DFT results

With r2SCAN+rVV10, we obtain for wurtzite GaN with Y on 8.33% of the cation sites (stress-free, one quasi-random Ga44Y4N48 cell, uniform polarization reversal through the layered hexagonal structure) a volume per cation site (at the transition state) of 23.07 Å³, a c/a ratio (at the transition state) of 1.400 and a theoretical band gap (at the transition state) of 1.77 eV.